Computed values

## ordered Hf0.5Zr0.5O2 (Pc), tungsten–lanthanum defect pair (W_Hf–La_Zr), an ordered alloy, in its lowest form at each charge
DD-r2SCAN results
remark: the supercell may bias an open shell's anisotropy; not checked against measurements
lowest diagonal component of the elastic dipole tensor in its principal axes, for charge state -1 and a Fermi level at the valence band edge (positive if it swells the crystal): 11.1 eV
intermediate principal double-force moment of the defect (elastic dipole, positive = expansive), charge -1, Fermi level at the top of the valence band: 16.0 eV
highest elastic dipole principal value for the defect with charge -1, Fermi level at the top of the valence band (expansion positive): 23.0 eV

## amorphous indium gallium zinc oxide with an atomic ratio of In:Ga:Zn = 1:1:2, Ga atom (neighbours O at 1.82, 1.85, 1.85 and 1.87 Å; nearest metal Ga at 3.06 Å), defect-free, quenched sample 7
HSE06 ΔSCF on r2SCAN geometries results
remark: not checked against measurements; a learned potential made the glass
Ga 2p XPS binding energy shift vs. the mean over Ga atoms in the defect-free film: -0.01 eV

## theta-Al2O3 (C2/m), Sn migration by the interstitial mechanism, path: the lowest for long-range travel along one line, charge 0
DFT-HSE06 results
remark: not checked against measurements
migration energy barrier: 0.49 eV

## bare molybdenum (110) substrate, band of the rock of CH3 bonded to three Mo (mixed with the symmetric Mo-C stretch of CH3 bonded to three Mo; the lower in wavenumber of 2 such; one mode per cell) at the reacting site before the step Me* → CH2* + H* (earlier: Me is adsorbed alone), 1.1 nm² cell
r2SCAN+rVV10 results
remark: not checked against measurements
I_IR per cell (E ⊥ surface): 0.0 km/mol

## solid W(C11H19N2)2(NtBu)Cl2 (C11H19N2 has SMILES CC(C)(C)c1cc(C(C)(C)C)[n-]n1), molecular crystal, space group P21/c, 4 formula units per primitive cell, hypothetical packing copied from the Mo analogue, an ordered model of a disordered crystal
PBE0-D4//rev-vdW-DF2 results
remark: the same calculation in rev-vdW-DF2 missed its lab check on differences between like compounds
static energy of sublimation ΔE_sub, phonons and molecular vibrations excluded: 142.3 kJ/mol
approximate solid-to-gas enthalpy change at 298 K (static energy change − 2RT): 137.4 kJ/mol
dispersion component (D4) of the static energy of sublimation: 158.8 kJ/mol

## gas-phase ligand exchange Ru(acac)2(CO)2 + AlH3 → RuH(acac)(CO)2 + AlH2(acac), acac: acetylacetonate
ωB97M-V on a saddle from the learned potential OrbMol-v2 results
remark: not checked against measurements; DFT didn't confirm this saddle
ΔE_el(separated reactants → TS) for step 2 of 2 on the singlet potential energy surface: -177.2 kJ/mol

## fluorinated β-Ga2O3 (010) surface with an F coverage of 11.6 nm⁻², ligand transfer F* + CH3COCl → Cl* + CH3COF, which hands Cl to a top Ga atom (originally bonded to 3 F and 2 O), 1.37 nm² cell
ωB97M-V//r2SCAN+rVV10 results
remark: not checked against measurements; the ligand ends on another atom; the surface is metastable, as it has a lower form
ΔE (most strongly bound state found → separated products): 1.10 eV

## aqueous Si–N cleavage of the SiF3-NHSiH3 cluster model of SiN_x with water as the reactant and H2SO4 as the promoter, 3 further explicit waters, etchant at 1 mol/L, its parts already together, associative path
LC-ωPBE-D3(BJ)/SMD//B3LYP-D4 results
remark: this method missed its lab check
Gibbs energy change from the separated reactants to the first intermediate (adduct) at 25 °C: 35.6 kJ/mol
Gibbs free energy of the second transition state (H transfer) relative to the separated reactants at 25 °C: 34.6 kJ/mol
Gibbs free energy change from the separated reactants to the second intermediate, an adduct, at 25 °C: -10.7 kJ/mol
Gibbs free energy change from the separate reactants to transition state 3 (forming the Si–O bond and transferring H) at 25 °C: 11.8 kJ/mol
Gibbs free energy of the third intermediate (adduct) relative to the separated reactants at 25 °C: -27.3 kJ/mol

## amorphous SiO2 with 4.1 OH per nm², band of the Si-O stretch of OH bonded to Si (mixed with the bend of OH bonded to Si; motion of the slab's own bonds; the higher in wavenumber of 2 such; one mode per cell) at the reacting site before the step O-H* + SiMe3(OEt) → O-SiMe2(OEt)* + CH4, 1.5 nm² cell
r2SCAN+rVV10 results
remark: not checked against measurements; one small patch, and a learned potential made the glass
I_IR per cell (E ⊥ surface): 1.9 km/mol

## bare Ta(110) slab, N atom (bonded to 2 C and Si, and to Ta of the surface) of intact adsorbed SiMe3(NMe2), coverage 0.81 per nm²
PBEsol ΔSCF on r2SCAN+rVV10 geometries results
remark: its lab check passed, but had no case like this
N 1s binding energy (referenced to the Fermi level, calibrated to one measured line): 399.80 eV

## amorphous-phase Si4O5N2, reaction Si-N + HCl → Si-Cl + H-N of one molecule with one Si-N bond, at one 1.84 Å bond picked for a low product, with the attacked Si bonded to 3 O and 1 N, and the leaving N to 3 Si at angles of 110° and 142° to the bond, before the molecule comes
r2SCAN+rVV10 results
remark: a learned potential made the glass
Bader charge on the attacked Si atom: 3.19 e
Bader charge on the leaving N atom: -2.26 e

## RuSi (Pm-3m), Nb migration by the interstitial mechanism
DFT-r2SCAN results
Bader charge on Nb at the saddle point: 0.79 e
Nb magnetic moment at the saddle point: 0 Bohr magnetons
saddle-point relaxation volume: 34.4 Å^3
d_min(Nb-Ru) at the TS: 2.22 Å
d_min(Nb-Si) at the TS: 2.30 Å

## Ti_5/CoSi2(111) (bare, Si-Co-Si-terminated), lowest heaped or upright form
r2SCAN+rVV10 results
shortest Ti-Ti distance in the cluster: 2.55 Å
shortest interatomic distance to Co in the surface: 2.28 Å
q_B(cluster): 3.54 e
total Hirshfeld spin moment of the cluster: 4.6 Bohr magnetons
adhesion energy relative to the free cluster frozen in its supported geometry (positive = bound): 15.46 eV

## diamond cubic silicon, oxygen–fluorine defect pair (O_i–F_i), net spin 1 μB at charge 0 and 0 μB at charge -1, in a metastable form at charge -1
DFT-HSE06 results
remark: one charge is never the lowest (negative U); one charge would lose its carrier to a band; such values missed their lab check
structural relaxation energy of the q = 0 state from the atomic positions of the q = -1 state: 0.17 eV
S (q = 0, from the q = -1 geometry): 7.5
effective mode energy in charge state 0, one-dimensional 0/-1 configuration coordinate: 23 meV
structural relaxation energy of the q = -1 state from the atomic positions of the q = 0 state: 0.13 eV
S (q = -1, from the q = 0 geometry): 5.6
effective mode energy in charge state -1, one-dimensional 0/-1 configuration coordinate: 24 meV

## rutile-phase TiO2 containing 2 Y and 1 Mo in place of Ti atoms per 16 formula units, lowest arrangement found, stress-free, space group P1
r2SCAN+rVV10 results
remark: not checked against measurements; the rutile cell is partly reconstructed; the rutile cell can't hold a distortion that may lower it
average Ti–ligand bond length: 1.947 Å
shortest bond distance involving titanium: 1.816 Å
effective coordination number of Ti: 5.6
maximum displacement of titanium atoms from their ideal sites: 0.28 Å
average Y–ligand bond length: 2.217 Å
shortest bond distance involving yttrium: 2.145 Å

## Ag_4 on hydroxylated m-HfO2(-111) (2.3 terminal and 2.3 bridging OH groups per nm²), lowest form found, unreacted with the surface
rev-vdW-DF2 results
remark: the same calculation in r2SCAN+rVV10 missed its lab check
energy gain per atom on clustering of isolated adatoms (positive if clustering is favorable): 1.03 eV
detachment energy of one atom to an isolated adatom: 1.59 eV
per-atom energy with the bulk metal as zero: 1.12 eV
energy released per atom on forming the adsorbed cluster from free gas-phase atoms (positive if exothermic): 1.65 eV
fragmentation energy into adsorbed clusters of 2 and 2 atoms: 0.51 eV

## a free-standing (100) film of 7 cation layers cut from rock salt (Fm-3m) MgO, 3×3 cell, bare, doped with 1 Ba for Mg per 79 Å² cell, dopants in the middle layers
r2SCAN+rVV10 results
remark: not checked against measurements
solution energy (taking up rock-salt BaO and giving off rock-salt MgO): 5.637 eV per Ba
magnitude of the doping-induced change in the vacuum-level step: 0.00 eV

## cubic ordered Ga0.875Al0.125As (F-43m), gold substituting for aluminum, an ordered alloy
DD-RSH-CAM results
remark: may be too deep
0–0 transition energy for hole capture starting from charge state -2: 0.91 eV
E_rel (h⁺ capture at q = -2): 0.12 eV
⟨ħω⟩ (h⁺ capture, initial q = -2): 24 meV
S (Huang–Rhys, lower bound) for h⁺ capture at q = -2: 4.8
classical barrier for nonradiative hole capture in charge state -2: 1.37 eV
luminescence band maximum for radiative capture of a hole by the defect with charge -2: 0.80 eV

## cubic copper (Cu) (Fm-3m), Mn_Cu–S_Cu defect pair, 108-site supercell
RPBE on rescaled r2SCAN geometries results
remark: not checked against measurements; only an order of magnitude, with no vibrational entropy
log10 of the equilibrium association constant K = [XY]/([X][Y]) in dilute solution at 100 °C (pair and free-solute concentrations per host atom): 2.7
log10 of the equilibrium association constant K = [XY]/([X][Y]) in dilute solution at 400 °C (pair and free-solute concentrations per host atom): 2.1

## subsurface interstitial N under the stepped Ir(211) surface, the most weakly bound atom of an adsorbed layer of 9.6 N atoms/nm² (7 per cell), with the others left on the surface, most stable site 2.15 to 4.3 Å deep
rev-vdW-DF2 results
maximum host displacement Δr_max due to all N atoms in the cell: 1.06 Å
total host strain energy E_strain from all N atoms in the cell: 4.46 eV

## fragmentation of an isolated Fe(CO)3(N2) molecule into Fe(CO)2(N2)⁻ and CO upon electron attachment
CCSD(T)//ωB97X-D3(BJ) results
remark: not checked against measurements; some of this molecule's thresholds have a large triples correction; spin-contaminated
thermochemical onset at 0 K: 0.42 eV

## the aqueous oxidation of the Si-Ge bond of SiH2(GeH3)-GeH3 (a cluster model of SiGe) by HO2⁻, no further explicit waters, etchant at 1 mol/L, multistep oxidation
B3LYP-D4/C-PCM results
remark: this method missed its lab check; another path, with a much lower barrier, may be taken instead; with so few waters the barrier may be far off; ωB97M-V's barriers for Ge and SiGe are far above those from measured etch rates
Gibbs energy change at 25 °C on going from the structure at the foot of the ωB97M-V barrier to the one at its top: 16.7 kJ/mol

## amorphous indium gallium zinc oxide with an atomic ratio of In:Ga:Zn = 5:1:6, O atom (of a hydroxyl; neighbours Zn at 2.04 Å (which has 4 O), Zn at 2.22 Å (5 O), In at 2.52 Å (6 O); H at 0.970 Å; 0.97 Å from the defect) at interstitial H (charge +1; as a hydroxyl; nearest metals Zn at 2.4 Å, Ga at 2.6 Å, Zn at 2.6 Å, Zn at 2.7 Å and In at 2.8 Å)
DFT-r2SCAN results
remark: such values missed their lab check; a learned potential made the glass
C_Q(¹⁷O): -6.29 MHz
η_Q: 0.41

## SiHF-Si + H2SO5 reaction (aqueous Si-Si oxidation, Si(100) modeled as an edge of the H-terminated Si10 cage), 3 further explicit waters, etchant at 1 mol/L, its parts already together, multistep oxidation
LC-ωPBE-D3(BJ)/SMD//B3LYP-D4 results
remark: this method missed its lab check; the change with temperature is unreliable
log10 k (Eyring, per bond, k in s⁻¹, 80 °C, 1 M preassociated etchant): -4.4
log10 k (Eyring, per bond, k in s⁻¹, 130 °C, 1 M preassociated etchant): -3.5